Q: What does HSE06 hybrid DFT give for SnCuNd₃Se₇ (P6₃) (remark: 4f levels left out)?
A: The calculated VBM–CBM gap is 2.1 eV.

Q: What does r2SCAN meta-GGA give for CuMg7(O2)8 (P-1)?
A: The calculated VBM–CBM gap is 0.8 eV.

Task: estimate the r2SCAN meta-GGA result for monoclinic CNTa$_4$ (C2/m).
Answer: calculated VBM–CBM gap 0.0 eV

Q: What does HSE06 hybrid DFT give for InGaTe (P21/m)?
A: The calculated VBM–CBM gap is 0.0 eV.

Q: What does HSE06 hybrid DFT give for tetragonal Er$_2$GeS (I4$_1$/amd) (remark: 4f levels left out)?
A: The calculated VBM–CBM gap is 0.0 eV.

Task: estimate the HSEsol result for AlIn₂₀Bi₁₁Se₄₈ (F222).
Answer: calculated VBM–CBM gap 1.6 eV

Task: estimate the r2SCAN meta-GGA result for triclinic Cs$_8$Mg$_4$CrO$_4$(SeO$_4$)$_7$·24H$_2$O (P1).
Answer: calculated VBM–CBM gap 3.6 eV

Task: estimate the DFT (PBEsol) result for tetragonal CoSc$_2$ (I4/mcm).
Answer: calculated VBM–CBM gap 0.0 eV

Task: estimate the HSE06 hybrid DFT result for monoclinic BiCd$_2$P$_3$Si$_2$ (C2).
Answer: calculated VBM–CBM gap 1.2 eV

Task: estimate the r2SCAN meta-GGA result for cubic CoCr$_4$NiS$_8$ (F$\bar{4}$3m).
Answer: calculated VBM–CBM gap 0.3 eV

Q: What does DD-r2SCANH with spin-orbit coupling give for tetragonal In$_3$S$_6$Sc (I4$_1$/amd)?
A: The calculated VBM–CBM gap is 2.2 eV.

Q: What does HSE06 hybrid DFT give for cubic Mg$_{24}$MnTe$_{32}$Zn$_7$ (P$\bar{4}$3m)?
A: The calculated VBM–CBM gap is 2.8 eV.

Q: What does r2SCAN+rVV10 give for trigonal AgSb$_4$Se$_7$ (P$\bar{3}$m1)?
A: The calculated VBM–CBM gap is 0.0 eV.

Task: estimate the r2SCAN+rVV10 result for cubic MoN$_4$Sc$_3$ (I$\bar{4}$3m).
Answer: calculated VBM–CBM gap 1.0 eV

Q: What does HSE06 hybrid DFT give for Lu2Ru2O7 (Fd-3m)?
A: The calculated VBM–CBM gap is 1.6 eV.

Task: estimate the HSE06 hybrid DFT result for trigonal As$_2$MgO$_6$ (P$\bar{3}$1m).
Answer: calculated VBM–CBM gap 5.3 eV

Q: What does r2SCAN meta-GGA give for rhombohedral AlPoSi (R$\bar{3}$m)?
A: The calculated VBM–CBM gap is 1.1 eV.

Task: estimate the HSE06 hybrid DFT result for triclinic Dy$_6$O$_{36}$Pr$_{17}$Y (P1) (remark: 4f levels left out).
Answer: calculated VBM–CBM gap 5.4 eV

Q: What does r2SCAN+rVV10 give for tetragonal I$_5$InSn$_2$ (I4/mcm)?
A: The calculated VBM–CBM gap is 1.5 eV.

Task: estimate the DD-r2SCANH with spin-orbit coupling result for ZnAl2Se2S2 (C2).
Answer: calculated VBM–CBM gap 4.2 eV

Task: estimate the r2SCAN meta-GGA result for Zr4Ni4Ge7 (I4/mmm) (no spin).
Answer: calculated VBM–CBM gap 0.0 eV

Task: estimate the r2SCAN meta-GGA result for CaPbO3 (P-1).
Answer: calculated VBM–CBM gap 0.9 eV

Q: What does HSE06 hybrid DFT give for Sr23Hf4RuO32 (Cmmm)?
A: The calculated VBM–CBM gap is 3.4 eV.

Task: estimate the GW (G0W0@r2SCAN) result for CaIn2P2 (P63/mmc) (start: r²SCAN).
Answer: calculated VBM–CBM gap 1.3 eV